{"formula": "BaC2 (barium carbide)", "sg": "No. 15", "xc": "r²SCAN", "shear modulus [GPa]": 10.2, "tensile modulus [GPa]": 28.4, "ν": 0.39, "density [g cm⁻³]": 3.82, "bulk modulus under hydrostatic loading [GPa]": 39.9, "universal anisotropy": 5.5, "experiment": "BaC2 (tetragonal, I4/mmm): density = 3.895 g/cm³ (X-ray)"}
{"formula": "TlPd2Li", "sg": "No. 139", "xc": "r²SCAN", "shear modulus [GPa]": 36.9, "tensile modulus [GPa]": 99.3, "ν": 0.34, "density [g cm⁻³]": 10.9, "bulk modulus under hydrostatic loading [GPa]": 106, "universal anisotropy": 0.98}
{"formula": "Zn6SrBa5", "sg": "No. 65", "xc": "r²SCAN", "shear modulus [GPa]": 16.1, "tensile modulus [GPa]": 39.2, "ν": 0.22, "density [g cm⁻³]": 4.87, "bulk modulus under hydrostatic loading [GPa]": 23.5, "universal anisotropy": 0.10}
{"formula": "MnNa2F5", "sg": "No. 14", "xc": "r2SCAN+U", "shear modulus [GPa]": 17.1, "tensile modulus [GPa]": 45.4, "ν": 0.33, "density [g cm⁻³]": 3.17, "bulk modulus under hydrostatic loading [GPa]": 43.2, "universal anisotropy": 1.4}
{"formula": "La6Sb3AsSe2", "sg": "No. 12", "xc": "r2SCAN+rVV10", "shear modulus [GPa]": 36.9, "tensile modulus [GPa]": 93.2, "ν": 0.26, "density [g cm⁻³]": 6.27, "bulk modulus under hydrostatic loading [GPa]": 65.0, "universal anisotropy": 1.5}
{"formula": "Sr2Pt4ZnGe3", "sg": "P-4m2", "xc": "r²SCAN", "shear modulus [GPa]": 19.6, "tensile modulus [GPa]": 55.5, "ν": 0.42, "density [g cm⁻³]": 10.5, "bulk modulus under hydrostatic loading [GPa]": 110, "universal anisotropy": 6.0}
{"formula": "TaTiC2", "sg": "No. 166", "xc": "r²SCAN", "shear modulus [GPa]": 223, "tensile modulus [GPa]": 536, "ν": 0.20, "density [g cm⁻³]": 9.86, "bulk modulus under hydrostatic loading [GPa]": 298, "universal anisotropy": 0.04}
{"formula": "MnCrGeO6", "sg": "P42nm", "xc": "r2SCAN+U", "shear modulus [GPa]": 126, "tensile modulus [GPa]": 325, "ν": 0.29, "density [g cm⁻³]": 5.44, "bulk modulus under hydrostatic loading [GPa]": 250, "universal anisotropy": 1.4}
{"formula": "Zn3Pt2RhZrY2", "sg": "No. 38", "xc": "r²SCAN", "shear modulus [GPa]": 32.9, "tensile modulus [GPa]": 90.4, "ν": 0.37, "density [g cm⁻³]": 9.48, "bulk modulus under hydrostatic loading [GPa]": 119, "universal anisotropy": 0.71}
{"formula": "GdLiSe2", "sg": "No. 166", "xc": "r²SCAN", "shear modulus [GPa]": 25.1, "tensile modulus [GPa]": 62.9, "ν": 0.25, "density [g cm⁻³]": 5.64, "bulk modulus under hydrostatic loading [GPa]": 41.9, "universal anisotropy": 0.64}
{"formula": "TiRu2Si", "sg": "No. 225", "xc": "r²SCAN", "shear modulus [GPa]": 149, "tensile modulus [GPa]": 377, "ν": 0.26, "density [g cm⁻³]": 8.72, "bulk modulus under hydrostatic loading [GPa]": 266, "universal anisotropy": 0.08}
{"formula": "VNi3Se3S", "sg": "No. 160", "xc": "r²SCAN", "shear modulus [GPa]": 23.2, "tensile modulus [GPa]": 59.6, "ν": 0.28, "density [g cm⁻³]": 5.28, "bulk modulus under hydrostatic loading [GPa]": 45.8, "universal anisotropy": 0.49}
{"formula": "AuCu3Sr4", "sg": "No. 25", "xc": "r²SCAN", "shear modulus [GPa]": 16.9, "tensile modulus [GPa]": 43.2, "ν": 0.28, "density [g cm⁻³]": 5.37, "bulk modulus under hydrostatic loading [GPa]": 31.8, "universal anisotropy": 0.41}
{"formula": "Sc4Sb3Te", "sg": "No. 65", "xc": "r2SCAN+rVV10", "shear modulus [GPa]": 44.1, "tensile modulus [GPa]": 110, "ν": 0.25, "density [g cm⁻³]": 5.56, "bulk modulus under hydrostatic loading [GPa]": 72.3, "universal anisotropy": 0.93}
{"formula": "MgHf4Co5", "sg": "P4/mmm", "xc": "r²SCAN", "shear modulus [GPa]": 81.5, "tensile modulus [GPa]": 202, "ν": 0.24, "density [g cm⁻³]": 11, "bulk modulus under hydrostatic loading [GPa]": 130, "universal anisotropy": 0.06}
{"formula": "SnCoTb", "sg": "No. 62", "xc": "r²SCAN", "shear modulus [GPa]": 48.9, "tensile modulus [GPa]": 121, "ν": 0.24, "density [g cm⁻³]": 8.82, "bulk modulus under hydrostatic loading [GPa]": 76.1, "universal anisotropy": 0.42}
{"formula": "RhDyGe2", "sg": "No. 71", "xc": "r²SCAN", "shear modulus [GPa]": 54.3, "tensile modulus [GPa]": 142, "ν": 0.31, "density [g cm⁻³]": 9.12, "bulk modulus under hydrostatic loading [GPa]": 124, "universal anisotropy": 0.50}
{"formula": "InLa2SrN", "sg": "No. 123", "xc": "r2SCAN+rVV10", "shear modulus [GPa]": 41.6, "tensile modulus [GPa]": 102, "ν": 0.23, "density [g cm⁻³]": 6.00, "bulk modulus under hydrostatic loading [GPa]": 61.8, "universal anisotropy": 0.05}
{"formula": "C24H20N4", "sg": "No. 121", "xc": "r2SCAN+rVV10", "shear modulus [GPa]": 6.4, "tensile modulus [GPa]": 16.6, "ν": 0.30, "density [g cm⁻³]": 1.38, "bulk modulus under hydrostatic loading [GPa]": 12.4, "universal anisotropy": 4.9}
{"formula": "CdZnS2", "sg": "Pmn21", "xc": "r²SCAN", "shear modulus [GPa]": 24.2, "tensile modulus [GPa]": 64.9, "ν": 0.34, "density [g cm⁻³]": 4.50, "bulk modulus under hydrostatic loading [GPa]": 67.5, "universal anisotropy": 0.15}
{"formula": "Pb3NiZr5", "sg": "No. 193", "xc": "r²SCAN", "shear modulus [GPa]": 60.7, "tensile modulus [GPa]": 153, "ν": 0.26, "density [g cm⁻³]": 9.63, "bulk modulus under hydrostatic loading [GPa]": 108, "universal anisotropy": 0.03}
{"formula": "Pd3La4Si", "sg": "No. 25", "xc": "r²SCAN", "shear modulus [GPa]": 17.3, "tensile modulus [GPa]": 47.7, "ν": 0.38, "density [g cm⁻³]": 7.21, "bulk modulus under hydrostatic loading [GPa]": 66.4, "universal anisotropy": 0.66}
{"formula": "In3RhMg4", "sg": "No. 123", "xc": "r²SCAN", "shear modulus [GPa]": 19.9, "tensile modulus [GPa]": 53.6, "ν": 0.34, "density [g cm⁻³]": 5.52, "bulk modulus under hydrostatic loading [GPa]": 55.5, "universal anisotropy": 2.0}
{"formula": "Ir2TbB2", "sg": "No. 70", "xc": "r²SCAN", "shear modulus [GPa]": 51.3, "tensile modulus [GPa]": 142, "ν": 0.39, "density [g cm⁻³]": 12.9, "bulk modulus under hydrostatic loading [GPa]": 210, "universal anisotropy": 4.0}